Calculated properties

Within HSEsol, cesium plutonyl chloride in C2/m, monoclinic is found to have a net spin moment of 0.2 μB per atom.
Cs$_{2}$PaF$_{7}$ in C2/c, monoclinic was studied in r²SCAN, where its formation energy equals -3.8 eV/atom.